Simulation summary

Formula, Symmetry, Functional, Remark, Energy of mixing from MgZrTiO5 and MgHfTiO5 in the Amm2 structure [meV/atom]
Mg₂HfZrTi₂O₁₀, "Cm, monoclinic", LDA+U, doubtful: it includes the strain energy of another functional's geometry, 0.063